Crystal, System, Theory, Remark, Result
the reaction Ir(EtCp)(cod)* → Ir(cyclo[CCH2CH2CHCHCH2CH2CH])(EtCp)* + H* on Ir(111) precovered with 3.7 NH per nm², "1.61 nm² cell, cod: 1,5-cyclooctadiene", harmonic transition-state theory on rev-vdW-DF2, "this method missed its lab check on clean surfaces' barriers; the search may have missed a lower arrangement of the layer; may be too fast, as any rise to the separated fragments isn't counted", log10 of the forward rate constant in s⁻¹ (200 °C) 8.0; log10 of the forward rate constant in s⁻¹ (300 °C) 8.9; log10 of the forward rate constant in s⁻¹ (400 °C) 9.5
BNB* dissociation to BN* + B* at the (321) surface of molybdenum, -, harmonic transition-state theory on rev-vdW-DF2, "this method missed its lab check on barriers; a lower path, on which other bonds change too, may exist", "log10 of the forward rate constant in s⁻¹ (200 °C) 7.8; log10 of the forward rate constant in s⁻¹ (300 °C) 8.8; log10 of the forward rate constant in s⁻¹ (400 °C) 9.4; log10 of the backward rate constant in s⁻¹ (300 °C, per site at unit coverages) 3.4"
COH* dissociation into OH* and C* on the Al-terminated γ-TiAl(110) surface, -, harmonic transition-state theory on rev-vdW-DF2, this method missed its lab check on barriers, "log10 of the forward rate constant in s⁻¹ (200 °C) 12.2; log10 of the forward rate constant in s⁻¹ (300 °C) 12.3; log10 of the forward rate constant in s⁻¹ (400 °C) 12.4; log10 of the backward rate constant in s⁻¹ (300 °C, per site at unit coverages) -1.2"
rearrangement of Ti(NH)I* into Ti(HI)N* on the N/Ti termination of TiN(100), -, harmonic transition-state theory on RPBE//rev-vdW-DF2, -, log10 of the forward rate constant in s⁻¹ (200 °C) -15.6; log10 of the forward rate constant in s⁻¹ (300 °C) -10.5; log10 of the forward rate constant in s⁻¹ (400 °C) -6.9; log10 of the backward rate constant in s⁻¹ (300 °C) 11.4
the reaction NH3* → NH2* + H* on Ru(10-15) precovered with 8.9 O per nm², 1.35 nm² cell, harmonic transition-state theory on optB88-vdW//rev-vdW-DF2, "the same calculation in rev-vdW-DF2 missed its lab check on clean surfaces' barriers; the layer rearranges into a higher form than its reference, and a lower one may exist; the barrier may be too high, as the path starts above the reactants' lowest state; the search may have missed a lower arrangement of the layer", "log10 of the forward rate constant in s⁻¹ (200 °C) -3.6; log10 of the forward rate constant in s⁻¹ (300 °C) -0.7; log10 of the forward rate constant in s⁻¹ (400 °C) 1.4; log10 of the backward rate constant in s⁻¹ (300 °C, per site at unit coverages) 3.8"
the reaction CHOH* → CH* + OH* on Si-terminated C54-TiSi2(111), -, harmonic transition-state theory on rev-vdW-DF2, this method missed its lab check on barriers, "log10 of the forward rate constant in s⁻¹ (200 °C) 9.5; log10 of the forward rate constant in s⁻¹ (300 °C) 10.1; log10 of the forward rate constant in s⁻¹ (400 °C) 10.5; log10 of the backward rate constant in s⁻¹ (300 °C, per site at unit coverages) -4.4"
CH3NC(CH3)NCH2 ligand detachment from Ir(CH3NC(CH3)NCH2)(CO)2* to give Ir(CO)2* and CH3NC(CH3)NCH2* on the Al/Ir termination of IrAl(110), -, harmonic transition-state theory on optB88-vdW//rev-vdW-DF2, the same calculation in rev-vdW-DF2 missed its lab check on barriers, "log10 of the forward rate constant in s⁻¹ (200 °C) 7.7; log10 of the forward rate constant in s⁻¹ (300 °C) 8.5; log10 of the forward rate constant in s⁻¹ (400 °C) 9.1; log10 of the backward rate constant in s⁻¹ (300 °C, per site at unit coverages) 1.0"
surface reaction Ti(CH3CH(CH2)CH3)Br3(ads) → TiBr3(ads) + CH3CH(CH2)CH3(ads) on Al-terminated Al3Ti(110), -, harmonic transition-state theory on optB88-vdW//rev-vdW-DF2, the same calculation in rev-vdW-DF2 missed its lab check on barriers, log10 of the forward rate constant in s⁻¹ (200 °C) 8.6; log10 of the forward rate constant in s⁻¹ (300 °C) 9.3; log10 of the forward rate constant in s⁻¹ (400 °C) 9.9
the reaction MoBr2* → MoBr* + Br* on Mo/N-terminated β-Mo2N(001), -, harmonic transition-state theory on rev-vdW-DF2, this method missed its lab check on barriers, "log10 of the forward rate constant in s⁻¹ (200 °C) 8.7; log10 of the forward rate constant in s⁻¹ (300 °C) 9.4; log10 of the forward rate constant in s⁻¹ (400 °C) 9.9; log10 of the backward rate constant in s⁻¹ (300 °C, per site at unit coverages) 9.4"
the reaction SiH3Br* → SiH3* + Br* on Si-terminated hexagonal MoSi2(10-11), -, harmonic transition-state theory on RPBE//rev-vdW-DF2, "the saddle is mainly another motion than the bond's breaking; further bonds break past the saddle; the reactant is unbound in this method, so this means little", log10 of the forward rate constant in s⁻¹ (200 °C) 8.4; log10 of the forward rate constant in s⁻¹ (300 °C) 9.0; log10 of the forward rate constant in s⁻¹ (400 °C) 9.4
elementary step Rh(CH2CHCH2)* + O* → Rh(CH2CHCH)* + OH* on Rh(111), -, harmonic transition-state theory on rev-vdW-DF2, this method missed its lab check on barriers, "log10 of the forward rate constant in s⁻¹ (200 °C, per site at unit coverages) -0.2; log10 of the forward rate constant in s⁻¹ (300 °C, per site at unit coverages) 2.0; log10 of the forward rate constant in s⁻¹ (400 °C, per site at unit coverages) 3.6; log10 of the backward rate constant in s⁻¹ (300 °C, per site at unit coverages) 2.9"
surface reaction Al(C2H5)2(acac)(ads) → Al(C2H5)2(ads) + acac(ads) on Al/Co-terminated CoAl(110), acac: acetylacetonate, harmonic transition-state theory on optB88-vdW//rev-vdW-DF2, the same calculation in rev-vdW-DF2 missed its lab check on barriers; the program warned about an electronic state; DFT didn't follow the whole path, "log10 of the forward rate constant in s⁻¹ (200 °C) 2.2; log10 of the forward rate constant in s⁻¹ (300 °C) 4.1; log10 of the forward rate constant in s⁻¹ (400 °C) 5.5; log10 of the backward rate constant in s⁻¹ (300 °C, per site at unit coverages) 8.4; log10 of the reaction probability per collision from the gas (300 °C) -0.3"